Simulation summary

When BaLaF5 (space group C2/c) is calculated with PBEsol, the ⟨ε_∞⟩ is 2.645 and the n_avg (long-wavelength limit, mean over directions) is 1.626.
When the strontium hafnium zirconium oxide Sr2Hf2ZrO8 (space group C2/m) is calculated with EV93, the ⟨ε_∞⟩ is 3.643 and the n_avg (long-wavelength limit, mean over directions) is 1.909.
When Zn4TeSe3 (space group Cm) is calculated with PBEsol (remark: doubtful), the ⟨ε_∞⟩ is 6.614 and the n_avg (long-wavelength limit, mean over directions) is 2.572.
When the sodium indium gallium selenide Na2InGaSe4 (space group I-4) is calculated with PBEsol, the ⟨ε_∞⟩ is 5.548, the n_avg (long-wavelength limit, mean over directions) is 2.356 and the signed birefringence (n_ε − n_ω) is 0.030.
When BaMgBiF (space group P4/nmm) is calculated with PBEsol (remark: doubtful), the ⟨ε_∞⟩ is 8.339 and the n_avg (long-wavelength limit, mean over directions) is 2.888.
We ran EV93 on Cs3RbHFBr2 (space group Pm) and found that its ⟨ε_∞⟩ is 2.502 and its n_avg (long-wavelength limit, mean over directions) is 1.582.
We ran r²SCAN+D3(BJ)-ATM on Cs2WO2F4 (space group C2/m) and found that its ⟨ε_∞⟩ is 2.628 and its n_avg (long-wavelength limit, mean over directions) is 1.621.
We ran r2SCAN on BiS2 (space group P-1) and found that its ⟨ε_∞⟩ is 8.291 and its n_avg (long-wavelength limit, mean over directions) is 2.879.
When the lutetium scandium indium nitride Lu2Sc2InN5 (space group R3m) is calculated with PBEsol (remark: doubtful), the ⟨ε_∞⟩ is 10.99, the average lattice thermal conductivity at room temperature is 9.817 W/m·K, the lattice thermal conductivity κ_⊥ (normal to c) at room temperature is 12.04 W/m·K, the c-axis component of the lattice thermal conductivity tensor at room temperature is 5.377 W/m·K, the isotopically pure lattice thermal conductivity κ_pure at room temperature, averaged over x, y and z is 9.824 W/m·K and the n_avg (long-wavelength limit, mean over directions) is 3.316.
We ran r2SCAN on the strontium lanthanum iodide SrLaI5 (space group C2/c) and found that its ⟨ε_∞⟩ is 4.713 and its n_avg (long-wavelength limit, mean over directions) is 2.171.
We ran N12 on Bi2ScAlO6 (space group R3) (+1.5% biaxial strain in the (0001) plane, other dimensions held) and found that its ⟨ε_∞⟩ is 5.650, its n_avg (long-wavelength limit, mean over directions) is 2.377 and its signed birefringence (n_ε − n_ω) is -0.078.
We ran r2SCAN on the silver calcium lead chloride Ag2CaPbCl6 (space group R3) and found that its ⟨ε_∞⟩ is 3.555, its n_avg (long-wavelength limit, mean over directions) is 1.885 and its signed birefringence (n_ε − n_ω) is -0.019.
We ran r²SCAN+D4 on CsKSe (space group R-3m) and found that its ⟨ε_∞⟩ is 3.227, its n_avg (long-wavelength limit, mean over directions) is 1.796 and its signed birefringence (n_ε − n_ω) is -0.018.
When the beryllium zinc selenide BeZnSe2 (space group Cm) is calculated with SG4, the ⟨ε_∞⟩ is 6.744 and the n_avg (long-wavelength limit, mean over directions) is 2.597.
We ran PBEsol on Tl2ZrCl4IBr (space group Cm) and found that its ⟨ε_∞⟩ is 4.555 and its n_avg (long-wavelength limit, mean over directions) is 2.134.
We ran r2SCAN on BaGa2O4 (space group Fd-3m) and found that its ⟨ε_∞⟩ is 4.160, its n_avg (long-wavelength limit, mean over directions) is 2.040 and its signed birefringence (n_ε − n_ω) is 0.000.
When CaAl2Si2O8 (space group P-3) is calculated with r²SCAN+D3(BJ)-ATM, the ⟨ε_∞⟩ is 2.533, the n_avg (long-wavelength limit, mean over directions) is 1.591 and the signed birefringence (n_ε − n_ω) is 0.006. Experimentally, CaAl2Si2O8 (anorthite, P-1) has a refractive index of 1.58 (average index) and a size of the birefringence of 0.013 (single crystal, at 589 nm).
We ran PBEsol on CuAl2PS2 (space group I-4m2) (remark: doubtful) and found that its ⟨ε_∞⟩ is 7.346, its average lattice thermal conductivity at room temperature is 10.05 W/m·K, its lattice thermal conductivity κ_⊥ (normal to c) at room temperature is 12.03 W/m·K, its c-axis component of the lattice thermal conductivity tensor at room temperature is 6.089 W/m·K, its isotopically pure lattice thermal conductivity κ_pure at room temperature, averaged over x, y and z is 10.10 W/m·K and its n_avg (long-wavelength limit, mean over directions) is 2.710.
We ran r2SCAN on NaAg3Br3I (space group Cm) and found that its ⟨ε_∞⟩ is 3.577 and its n_avg (long-wavelength limit, mean over directions) is 1.891.
When the rubidium lithium iridium bromide Rb2LiIrBr6 (space group P-3m1) is calculated with r2SCAN, the ⟨ε_∞⟩ is 3.281 and the n_avg (long-wavelength limit, mean over directions) is 1.811.
When Y2Se2S (space group P-1) is calculated with r²SCAN+D3(BJ), the ⟨ε_∞⟩ is 5.996 and the n_avg (long-wavelength limit, mean over directions) is 2.449.
When the calcium zinc oxide CaZn3O4 (space group R-3m) is calculated with HLE16, the ⟨ε_∞⟩ is 3.864 and the n_avg (long-wavelength limit, mean over directions) is 1.966.
We ran r2SCAN on the calcium magnesium cadmium oxide CaMg2CdO4 (space group Cmmm) (+1.5% biaxial strain in the (001) plane) and found that its ⟨ε_∞⟩ is 3.720 and its n_avg (long-wavelength limit, mean over directions) is 1.929.
We ran r²SCAN+D4 on Cs2K2H3Br (space group Pmmm) and found that its ⟨ε_∞⟩ is 2.624 and its n_avg (long-wavelength limit, mean over directions) is 1.620.
When Ga4AlAs4N (space group P1) is calculated with r2SCAN (remark: doubtful), the ⟨ε_∞⟩ is 10.55 and the n_avg (long-wavelength limit, mean over directions) is 3.248.
We ran SG4 on the palladium lead fluoride PdPbF6 (space group R-3) and found that its ⟨ε_∞⟩ is 3.790 and its n_avg (long-wavelength limit, mean over directions) is 1.947.
We ran LDA on LiNbO3-type LiTaO3 and found that its ⟨ε_∞⟩ is 5.116, its n_avg (long-wavelength limit, mean over directions) is 2.262 and its signed birefringence (n_ε − n_ω) is 0.018. Experimentally, it has an electronic permittivity of 4.527 (single crystal, along c, 300 K, polarized infrared reflectivity), a refractive index of 2.18 (single crystal, at 633 nm, listed as n0) and a size of the birefringence of 0.006 (single crystal, at 589 nm).
When the sodium strontium indium bromide NaSr2InBr6 (space group R3) is calculated with GAM, the ⟨ε_∞⟩ is 3.222, the n_avg (long-wavelength limit, mean over directions) is 1.795 and the signed birefringence (n_ε − n_ω) is -0.026.
When the zirconium tin carbide ZrSn2C3 (space group Imm2) is calculated with PBEsol (remark: doubtful), the ⟨ε_∞⟩ is 11.59, the average lattice thermal conductivity at room temperature is 51.83 W/m·K, the isotopically pure lattice thermal conductivity κ_pure at room temperature, averaged over x, y and z is 66.10 W/m·K and the n_avg (long-wavelength limit, mean over directions) is 3.404.
When K2SiF2Cl4 (space group C2/m) is calculated with PBEsol, the ⟨ε_∞⟩ is 2.497 and the n_avg (long-wavelength limit, mean over directions) is 1.580.
When KNa2PO3S (space group Cm) (-1.5% biaxial strain in the (001) plane) is calculated with r²SCAN+D3(BJ), the ⟨ε_∞⟩ is 2.664 and the n_avg (long-wavelength limit, mean over directions) is 1.632.
When the strontium magnesium titanium oxide SrMgTi2O6 (space group Fm-3m) is calculated with PBEsol, the ⟨ε_∞⟩ is 6.405, the n_avg (long-wavelength limit, mean over directions) is 2.531 and the signed birefringence (n_ε − n_ω) is 0.000.